DFT results

## VCrMn2Te6 (space group R3, no. 146)
r²SCAN+rVV10 results
magnitude of the Mn spin magnetic moment with spin-orbit coupling: 4.04 μ_B
magnitude of the Cr spin magnetic moment with spin-orbit coupling: 3.27 μ_B
magnitude of the V spin magnetic moment with spin-orbit coupling: 2.26 μ_B
magnitude of the Te spin magnetic moment with spin-orbit coupling: 0.16 μ_B
net spin moment μS from a spin-orbit calculation: 13.17 μB per formula unit